DFT results

Si_Ru at the RuAl(110)/α-quartz SiO2(0001) coincidence interface with O-terminated SiO2, one solute per 1.26 nm² of interface, lattice-matched at 10:6 surface cells with a 0° twist, mismatch strain of 1.1% and -1% taken up by SiO2 | DFT (PBEsol) (remark: not checked against measurements; an idealized interface, with no sites tried inside the SiO2; the partner has distorted; the interface was relaxed in a higher electronic state) | minimum segregation energy over all sites, relative to a substitutional site in bulk RuAl (negative if bound) -2.82 eV